DFT results

Within transition-state theory on rev-vdW-DF2//r²SCAN+rVV10, RuO4 adsorbed on a full inhibitor layer of benzotriazole (bound by benzotriazole → C6H4N3* + ½ H2; 4.7 per nm²), less one molecule per cell, on clean Cu(111) surface (1.48 nm² supercell) (remark: not checked against measurements; it binds more strongly between the inhibitors; the adsorbed precursor is ionized, so this holds only at about one per cell; with estimated vibrations) is found to have a Arrhenius activation energy of molecular desorption (250 °C) of 0.42 eV, a log10 of the rate constant of molecular desorption in s⁻¹ (150 °C) of 10.4, a log10 of the rate constant of molecular desorption in s⁻¹ (250 °C) of 11.4 and a log10 of the rate constant of molecular desorption in s⁻¹ (350 °C) of 12.0.

Within transition-state theory on optB88-vdW//r²SCAN+rVV10, tetrakis(dimethylamido)hafnium adsorbed on a full inhibitor layer of (dimethylamino)trimethylsilane (bound by SiMe3(NMe2) → SiC5H14N* + ½ H2; 2.0 per nm²) on clean Co(0001) surface (1.47 nm² supercell) (remark: not checked against measurements; with estimated vibrations) is found to have a Arrhenius activation energy of molecular desorption (250 °C) of 0.99 eV, a log10 of the rate constant of molecular desorption in s⁻¹ (150 °C) of 7.3, a log10 of the rate constant of molecular desorption in s⁻¹ (250 °C) of 9.5 and a log10 of the rate constant of molecular desorption in s⁻¹ (350 °C) of 11.1.

Within transition-state theory on optB88-vdW//r²SCAN+rVV10, MoOCl4 adsorbed on clean (001) surface of C54-TiSi2 (1.57 nm² supercell) (remark: not checked against measurements; a lower, reacted state exists; the slab has a lower form) is found to have a Arrhenius activation energy of molecular desorption (250 °C) of 6.29 eV, a log10 of the rate constant of molecular desorption in s⁻¹ (150 °C) of -56.3, a log10 of the rate constant of molecular desorption in s⁻¹ (250 °C) of -41.9, a log10 of the rate constant of molecular desorption in s⁻¹ (350 °C) of -32.2 and a log10 of the rate constant of molecular desorption in s⁻¹ (450 °C) of -25.2.

SiCl4 adsorbed on a-Si2N2O with mixed termination (1.7 NH2 + 3.4 OH + 3.4 NH per nm²) (1.18 nm² supercell) was studied in transition-state theory on ωB97M-V//r²SCAN+rVV10 (remark: not checked against measurements; one patch of a glass that a learned potential made; the slab has a lower form), where its Arrhenius activation energy of molecular desorption (250 °C) equals 0.38 eV, its log10 of the rate constant of molecular desorption in s⁻¹ (150 °C) equals 11.1, its log10 of the rate constant of molecular desorption in s⁻¹ (250 °C) equals 12.0, its log10 of the rate constant of molecular desorption in s⁻¹ (350 °C) equals 12.6 and its log10 of the rate constant of molecular desorption in s⁻¹ (450 °C) equals 12.9.

H2 adsorbed on β-Si3N4(0001) with 6.0 OH and 6.0 NH per nm², carrying the product of O-H* + Ru(tmm)(CO)3 → O-Ru(CO)3(tmm·H)* (1.50 nm² cell) was studied in transition-state theory on optB88-vdW//r²SCAN+rVV10 (remark: not checked against measurements; the slab has a lower form), where its Arrhenius activation energy of molecular desorption (250 °C) equals 0.01 eV, its log10 of the rate constant of molecular desorption in s⁻¹ (150 °C) equals 12.6, its log10 of the rate constant of molecular desorption in s⁻¹ (250 °C) equals 12.6, its log10 of the rate constant of molecular desorption in s⁻¹ (350 °C) equals 12.6 and its log10 of the rate constant of molecular desorption in s⁻¹ (450 °C) equals 12.6.

Within transition-state theory on rev-vdW-DF2//r²SCAN+rVV10, SiHCl3 adsorbed on methylated amorphous SiO2 with 2.8 × 10¹⁴ Si-CH3/cm² and 1.4 × 10¹⁴ OH/cm² (SiOCH model) (1.45 nm² supercell) (remark: not checked against measurements; one patch of a glass that a learned potential made; the slab may have a lower form) is found to have a Arrhenius activation energy of molecular desorption (250 °C) of 0.35 eV, a log10 of the rate constant of molecular desorption in s⁻¹ (150 °C) of 11.7, a log10 of the rate constant of molecular desorption in s⁻¹ (250 °C) of 12.6 and a log10 of the rate constant of molecular desorption in s⁻¹ (350 °C) of 13.1.

Within transition-state theory on optB88-vdW//r²SCAN+rVV10, isopropoxodimethylaluminium adsorbed on a full inhibitor layer of acetic acid (bound by AcOH → C2H3O2* + ½ H2; 7.6 per nm²) on clean Ru(0001) surface (1.57 nm² supercell) (remark: not checked against measurements; the inhibitors move aside, over an unknown barrier; with estimated vibrations) is found to have a Arrhenius activation energy of molecular desorption (250 °C) of 1.04 eV, a log10 of the rate constant of molecular desorption in s⁻¹ (150 °C) of 7.2, a log10 of the rate constant of molecular desorption in s⁻¹ (250 °C) of 9.6 and a log10 of the rate constant of molecular desorption in s⁻¹ (350 °C) of 11.2.

Within transition-state theory on rev-vdW-DF2//r²SCAN+rVV10, trimethoxy(propyl)silane adsorbed on clean Mo(110) surface (1.12 nm² supercell) (remark: this method missed its lab check on desorption; the adsorbed molecule has a nearly broken bond) is found to have a Arrhenius activation energy of molecular desorption (250 °C) of 1.71 eV, a log10 of the rate constant of molecular desorption in s⁻¹ (150 °C) of 1.1, a log10 of the rate constant of molecular desorption in s⁻¹ (250 °C) of 5.0, a log10 of the rate constant of molecular desorption in s⁻¹ (350 °C) of 7.6 and a log10 of the rate constant of molecular desorption in s⁻¹ (450 °C) of 9.5.

Bis(ethylcyclopentadienyl)ruthenium adsorbed on a full inhibitor layer of trimethoxy(propyl)silane (bound by Si(nPr)(OMe)3 → SiC5H13O2* + CH2O* + ½ H2; 2.0 per nm²) on clean W(110) surface (1.48 nm² supercell) was studied in transition-state theory on rev-vdW-DF2//r²SCAN+rVV10 (remark: not checked against measurements; with estimated vibrations), where its Arrhenius activation energy of molecular desorption (250 °C) equals 0.81 eV, its log10 of the rate constant of molecular desorption in s⁻¹ (150 °C) equals 8.6, its log10 of the rate constant of molecular desorption in s⁻¹ (250 °C) equals 10.5 and its log10 of the rate constant of molecular desorption in s⁻¹ (350 °C) equals 11.7.

H2 adsorbed on a full inhibitor layer of (dimethylamino)trimethylsilane (bound by SiMe3(NMe2) + H* → SiC3H9* + C2H7N; 2.5 per nm²) on amorphous HfO2 surface bearing 6.7 OH groups per nm² (1.19 nm² supercell) was studied in transition-state theory on HSE06-D3(BJ)//r²SCAN+rVV10 (remark: r2SCAN+rVV10 missed its lab check on layers' densities and losses; one patch of a glass that a learned potential made), where its Arrhenius activation energy of molecular desorption (250 °C) equals 0.06 eV, its log10 of the rate constant of molecular desorption in s⁻¹ (150 °C) equals 12.6, its log10 of the rate constant of molecular desorption in s⁻¹ (250 °C) equals 12.7, its log10 of the rate constant of molecular desorption in s⁻¹ (350 °C) equals 12.8 and its log10 of the rate constant of molecular desorption in s⁻¹ (450 °C) equals 12.9.

MoO2Cl2 adsorbed on a full inhibitor layer of ethanol (bound by EtOH + OH* → C2H5O* + H2O; 4.5 per nm²) on hydroxylated monoclinic ZrO2 (-111) surface with a bridging OH density of 4.5 nm⁻² (1.33 nm² supercell) was studied in transition-state theory on rev-vdW-DF2//r²SCAN+rVV10 (remark: not checked against measurements; with estimated vibrations), where its Arrhenius activation energy of molecular desorption (400 °C) equals 1.38 eV, its log10 of the rate constant of molecular desorption in s⁻¹ (250 °C) equals 5.3, its log10 of the rate constant of molecular desorption in s⁻¹ (400 °C) equals 8.3 and its log10 of the rate constant of molecular desorption in s⁻¹ (550 °C) equals 10.2.

Within transition-state theory on optB88-vdW//r²SCAN+rVV10, pentanenitrile adsorbed on amorphous Al2O3 surface bearing 7.2 OH groups per nm² (1.11 nm² supercell) (remark: not checked against measurements; one patch of a glass that a learned potential made; the slab has a lower form) is found to have a Arrhenius activation energy of molecular desorption (250 °C) of 1.17 eV, a log10 of the rate constant of molecular desorption in s⁻¹ (150 °C) of 3.8, a log10 of the rate constant of molecular desorption in s⁻¹ (250 °C) of 6.5, a log10 of the rate constant of molecular desorption in s⁻¹ (350 °C) of 8.3 and a log10 of the rate constant of molecular desorption in s⁻¹ (450 °C) of 9.5.

Within transition-state theory on rev-vdW-DF2//r²SCAN+rVV10, bis(cyclopentadienyl)dihydridomolybdenum adsorbed on a-MoO3 with 4.1 OH/nm² (Mo native oxide model) (1.46 nm² supercell) (remark: not checked against measurements; one patch of a glass that a learned potential made) is found to have a Arrhenius activation energy of molecular desorption (250 °C) of 1.46 eV, a log10 of the rate constant of molecular desorption in s⁻¹ (150 °C) of 1.2, a log10 of the rate constant of molecular desorption in s⁻¹ (250 °C) of 4.6, a log10 of the rate constant of molecular desorption in s⁻¹ (350 °C) of 6.8 and a log10 of the rate constant of molecular desorption in s⁻¹ (450 °C) of 8.4.

HfCl4 adsorbed on amorphous Ta2O5 with 4.7 OH per nm² (1.27 nm² cell) was studied in transition-state theory on HSE06-D3(BJ)//r²SCAN+rVV10 (remark: not checked against measurements; one patch of a glass that a learned potential made; the slab has a lower form), where its Arrhenius activation energy of molecular desorption (250 °C) equals 2.22 eV, its log10 of the rate constant of molecular desorption in s⁻¹ (150 °C) equals -8.6, its log10 of the rate constant of molecular desorption in s⁻¹ (250 °C) equals -3.5, its log10 of the rate constant of molecular desorption in s⁻¹ (350 °C) equals -0.1 and its log10 of the rate constant of molecular desorption in s⁻¹ (450 °C) equals 2.4.

Within transition-state theory on rev-vdW-DF2//r²SCAN+rVV10, aniline adsorbed on Cu native-oxide surrogate, Cu2O(100) with 5.6 bridging OH per square nanometer (1.43 nm² supercell) (remark: not checked against measurements) is found to have a Arrhenius activation energy of molecular desorption (250 °C) of 0.65 eV, a log10 of the rate constant of molecular desorption in s⁻¹ (150 °C) of 9.6, a log10 of the rate constant of molecular desorption in s⁻¹ (250 °C) of 11.1, a log10 of the rate constant of molecular desorption in s⁻¹ (350 °C) of 12.1 and a log10 of the rate constant of molecular desorption in s⁻¹ (450 °C) of 12.8.

RuO4 adsorbed on a full inhibitor layer of 1,3-dimethylimidazol-2-ylidene (bound by IMe → C5H7N2* + ½ H2; 3.4 per nm²), less one molecule per cell, on bare TiN(100) slab (1.78 nm² supercell) was studied in transition-state theory on rev-vdW-DF2//r²SCAN+rVV10 (remark: not checked against measurements; its electronic state is in doubt; with estimated vibrations), where its Arrhenius activation energy of molecular desorption (250 °C) equals 6.15 eV, its log10 of the rate constant of molecular desorption in s⁻¹ (150 °C) equals -55.5, its log10 of the rate constant of molecular desorption in s⁻¹ (250 °C) equals -41.4 and its log10 of the rate constant of molecular desorption in s⁻¹ (350 °C) equals -31.9.